crystal & symmetry & case & method & result \\
\hline
Ti2MoNi & Fm-3m, cubic & lattice fixed to that of Ti2MoAl & r²SCAN & electronic density of states near the Fermi level (within about 0.2 eV) 0.481 states/eV per atom; mean Fermi speed 3.369 10⁵ m/s; spin polarization around the Fermi energy 19.92 %; maximum local spin moment 0.348 μ_B; directionally averaged bare plasma frequency 3.063 eV; product of resistivity and electron mean free path, averaged over directions 21.82 10⁻¹⁶ Ω m² \\
Ti2InGa & P4/mmm & on the lattice of Ti2InAl & LAK & electronic density of states near the Fermi level (within about 0.2 eV) 0.641 states/eV per atom; mean Fermi speed 3.765 10⁵ m/s \\
ZrTiRu & I4mm, tetragonal & - & r2SCAN+SOC & electronic density of states near the Fermi level (within about 0.2 eV) 0.895 states/eV per atom; mean Fermi speed 3.093 10⁵ m/s \\
InAl2P3 & Immm, orthorhombic & lattice fixed to that of GaAl2P3 & WC & electronic density of states near the Fermi level (within about 0.2 eV) 0.409 states/eV per atom \\
Zr3N2 & R3m, rhombohedral & - & HSE & electronic density of states near the Fermi level (within about 0.2 eV) 0.547 states/eV per atom \\
FeB-type TiSi & Pnma & +0.8% biaxial strain in the (100) plane & WC & electronic density of states near the Fermi level (within about 0.2 eV) 0.312 states/eV per atom \\
1T-palladium diselenide & - & - & HISS & electronic density of states near the Fermi level (within about 0.2 eV) 0.257 states/eV per atom; mean Fermi speed 4.489 10⁵ m/s \\
YWO4 & Cmmm, orthorhombic & - & r²SCAN & electronic density of states near the Fermi level (within about 0.2 eV) 0.404 states/eV per atom \\
Y2Co2In & Immm, orthorhombic & - & r2SCAN+rVV10 & electronic density of states near the Fermi level (within about 0.2 eV) 0.743 states/eV per atom; spin polarization around the Fermi energy -43.44 %; maximum local spin moment 1.589 μ_B \\
CdVPd2 & P4/mmm & on the lattice of MgVPd2 & WC & electronic density of states near the Fermi level (within about 0.2 eV) 0.771 states/eV per atom; mean Fermi speed 3.787 10⁵ m/s \\
MgHfPdIn & F-43m, cubic & - & OFR2 & electronic density of states near the Fermi level (within about 0.2 eV) 0.406 states/eV per atom \\
ScZrGa4 & F-43m, cubic & - & r2SCAN+SOC & electronic density of states near the Fermi level (within about 0.2 eV) 0.397 states/eV per atom \\
SiC (silicon carbide) & P-4m2, tetragonal & - & HSE & electronic density of states near the Fermi level (within about 0.2 eV) 0.194 states/eV per atom \\
Zr2AuGa & Cmmm, orthorhombic & - & HSE03 & electronic density of states near the Fermi level (within about 0.2 eV) 0.601 states/eV per atom; mean Fermi speed 5.017 10⁵ m/s \\
P-Ti3AlC & - & (001)-plane biaxial strain: +1.2% & WC & electronic density of states near the Fermi level (within about 0.2 eV) 0.628 states/eV per atom; mean in-plane stress (negative in compression) 4.190 GPa \\
ScRuNiIn & F-43m, cubic & - & GGA-PBEsol & electronic density of states near the Fermi level (within about 0.2 eV) 0.348 states/eV per atom; mean Fermi speed 3.738 10⁵ m/s; Hill shear modulus 63.16 GPa; Hill-averaged Young's modulus 166.8 GPa; single-crystal elastic constant C11 212.5 GPa; single-crystal elastic constant C12 125.8 GPa \\